Simulation summary

1. ScTaReZn (space group F-43m): GGA-PBEsol calculated band gap 0.00 eV